Simulation summary

[HSE06] wulfenite (PbMoO4) (I41/a): electron Fermi-surface complexity factor calculated with the HSE06 hybrid functional = 7.3, HSE06 conduction-band effective mass in the light-mass direction = 0.76 m_0, me* (HSE06, heaviest direction) = 13.61 m_0, minimum vertical separation between the two lowest conduction bands near the CBM (HSE06) = 0.48 eV, assured Fermi surface complexity factor for electrons from HSE06 = 7.3, assured electron DOS mass mde calculated with the HSE06 hybrid functional = 4.15 m_0
[HSE06] HfGeO₄ (I4₁/a): electron Fermi-surface complexity factor calculated with the HSE06 hybrid functional = 4.9, HSE06 conduction-band effective mass in the light-mass direction = 0.64 m_0, me* (HSE06, heaviest direction) = 2.03 m_0, minimum vertical separation between the two lowest conduction bands near the CBM (HSE06) = 0.67 eV, assured Fermi surface complexity factor for electrons from HSE06 = 4.9, assured electron DOS mass mde calculated with the HSE06 hybrid functional = 2.38 m_0
[HSE06] Pb2ZrTiO6 (I4mm): electron Fermi-surface complexity factor calculated with the HSE06 hybrid functional = 1.1, HSE06 conduction-band effective mass in the light-mass direction = 0.25 m_0, me* (HSE06, heaviest direction) = 0.48 m_0, minimum vertical separation between the two lowest conduction bands near the CBM (HSE06) = 0.32 eV, assured Fermi surface complexity factor for electrons from HSE06 = 1.1, assured electron DOS mass mde calculated with the HSE06 hybrid functional = 0.38 m_0
[HSE06] BaMg₃GeN₄ (Cm): electron Fermi-surface complexity factor calculated with the HSE06 hybrid functional = 1.5, HSE06 conduction-band effective mass in the light-mass direction = 0.22 m_0, me* (HSE06, heaviest direction) = 1.01 m_0, minimum vertical separation between the two lowest conduction bands near the CBM (HSE06) = 0.85 eV, assured Fermi surface complexity factor for electrons from HSE06 = 1.1, assured electron DOS mass mde calculated with the HSE06 hybrid functional = 0.34 m_0
[HSE06] PtGaO4 (I41md) (remark: without spin-orbit coupling): electron Fermi-surface complexity factor calculated with the HSE06 hybrid functional = 0.9, HSE06 conduction-band effective mass in the light-mass direction = 0.91 m_0, me* (HSE06, heaviest direction) = 3.01 m_0, minimum vertical separation between the two lowest conduction bands near the CBM (HSE06) = 0.69 eV, assured Fermi surface complexity factor for electrons from HSE06 = 0.9, assured electron DOS mass mde calculated with the HSE06 hybrid functional = 1.11 m_0
[HSE06] α-SrTa₂O₆: electron Fermi-surface complexity factor calculated with the HSE06 hybrid functional = 1.4, HSE06 conduction-band effective mass in the light-mass direction = 0.61 m_0, me* (HSE06, heaviest direction) = 4.13 m_0, minimum vertical separation between the two lowest conduction bands near the CBM (HSE06) = 0.17 eV, assured Fermi surface complexity factor for electrons from HSE06 = 1.4, assured electron DOS mass mde calculated with the HSE06 hybrid functional = 1.44 m_0
[HSE06] CaB2C6 (Fmm2): electron Fermi-surface complexity factor calculated with the HSE06 hybrid functional = 3, HSE06 conduction-band effective mass in the light-mass direction = 0.19 m_0, me* (HSE06, heaviest direction) = 1.32 m_0, minimum vertical separation between the two lowest conduction bands near the CBM (HSE06) = 0.33 eV, assured Fermi surface complexity factor for electrons from HSE06 = 3, assured electron DOS mass mde calculated with the HSE06 hybrid functional = 0.54 m_0
[HSE06] Ba₇SrTi₈O₂₄ (I4mm): electron Fermi-surface complexity factor calculated with the HSE06 hybrid functional = 2.3, HSE06 conduction-band effective mass in the light-mass direction = 0.46 m_0, me* (HSE06, heaviest direction) = 9.20 m_0, minimum vertical separation between the two lowest conduction bands near the CBM (HSE06) = 0.01 eV, assured Fermi surface complexity factor for electrons from HSE06 = 2.3, assured electron DOS mass mde calculated with the HSE06 hybrid functional = 1.17 m_0
[HSE06] CaZnSi₂O₆ clinopyroxene: electron Fermi-surface complexity factor calculated with the HSE06 hybrid functional = 1, HSE06 conduction-band effective mass in the light-mass direction = 0.41 m_0, me* (HSE06, heaviest direction) = 0.44 m_0, minimum vertical separation between the two lowest conduction bands near the CBM (HSE06) = 2.48 eV, assured Fermi surface complexity factor for electrons from HSE06 = 1, assured electron DOS mass mde calculated with the HSE06 hybrid functional = 0.42 m_0
[HSE06] ZnHfN₂ (P3m1): electron Fermi-surface complexity factor calculated with the HSE06 hybrid functional = 8.2, HSE06 conduction-band effective mass in the light-mass direction = 0.66 m_0, me* (HSE06, heaviest direction) = 1.99 m_0, minimum vertical separation between the two lowest conduction bands near the CBM (HSE06) = 1.75 eV, assured Fermi surface complexity factor for electrons from HSE06 = 7.5, assured electron DOS mass mde calculated with the HSE06 hybrid functional = 3.08 m_0
[HSE06] Sn3GeO8 (Immm): electron Fermi-surface complexity factor calculated with the HSE06 hybrid functional = 1, HSE06 conduction-band effective mass in the light-mass direction = 0.21 m_0, me* (HSE06, heaviest direction) = 0.27 m_0, assured Fermi surface complexity factor for electrons from HSE06 = 1, assured electron DOS mass mde calculated with the HSE06 hybrid functional = 0.24 m_0, minimum vertical separation between the two lowest conduction bands near the CBM (HSE06, up to 5 eV) = 3.51 eV
[HSE06] AlSb₃O₆ (Cmc2₁): electron Fermi-surface complexity factor calculated with the HSE06 hybrid functional = 2.6, HSE06 conduction-band effective mass in the light-mass direction = 0.70 m_0, me* (HSE06, heaviest direction) = 3.43 m_0, minimum vertical separation between the two lowest conduction bands near the CBM (HSE06) = 0.17 eV, assured Fermi surface complexity factor for electrons from HSE06 = 1.6, assured electron DOS mass mde calculated with the HSE06 hybrid functional = 1.85 m_0